| formula | space group | functional | result |
|---|---|---|---|
| Mn$_{2}$CaRbI$_{8}$ | P-3 | r2SCAN+U+rVV10 | ΔE$_{f}$ -1.07 eV per atom |
| Y2AlTe | Cmcm | r2SCAN+rVV10 | DOS at the Fermi level (SOC included) 0.60 per eV per atom |
| SnRuFeNb | F-43m | r2SCAN | imaginary part of the dielectric constant due to interband transitions at 3 eV 25; imaginary part of the dielectric constant due to interband transitions at 5 eV 11 |
| Ba$_{6}$As$_{2}$NBr$_{3}$ | C2/m | r2SCAN+rVV10 | number of electrons in occupied 2p states per N atom 4.8; VBM-referenced center of mass of the occupied N 2p partial DOS -0.36 eV; number of electrons in occupied 4p states per Br atom 5.7; VBM-referenced center of mass of the occupied Br 4p partial DOS -4.17 eV |